{"compound": "the reaction ScI3(g) + 5/4 Si2H6(g) → ScSi(s) + 3/2 SiI2(g) + 15/4 H2(g)", "method": "rev-vdW-DF2", "remark": "this method missed its lab check, putting depositions too far uphill", "ΔE_elec of reaction [eV]": 1.81, "Gibbs free energy change at 200 °C for gaseous reactants and products each at 1 bar [eV]": 0.12, "Gibbs free energy change at 300 °C for gaseous reactants and products each at 1 bar [eV]": -0.20, "Gibbs free energy change at 400 °C for gaseous reactants and products each at 1 bar [eV]": -0.52}